crystal & system & method & remark & core-level Rh 3d5/2 binding energy (from the Fermi level, calibrated to one measured line) [eV] & core-level Rh 3d5/2 binding-energy shift (relative to the substrate's own line) [eV] \\
\hline
bare Rh(111) surface & surface Rh atom (bonded to 9 Rh, and to N of the adsorbate; 0.1 Å above the adsorbate-free surface's top heavy atom) beside intact adsorbed HNEt2, adsorbed at a surface density of 1.01 × 10¹⁴ per cm² & PBEsol ΔSCF on r2SCAN+rVV10 geometries & its lab check passed, but had no case like this & 307.11 & -0.11 \\